Simulation summary

Q: What does r²SCAN give for a neutral Zr vacancy in Zr4Ru (space group I4/m) (25-atom cell)?
A: The mean outward shift of the defect site's first shell of neighbours is -0.001 Å and the largest shift of a host atom is 0.187 Å.

Q: What does r²SCAN give for the Vac_C× defect in CSi₅ (space group #10) (periodic cell with 48 atoms) (remark: doubtful: a label or description may not fit the structure that was computed)?
A: The mean outward shift of the defect site's first shell of neighbours is 0.570 Å.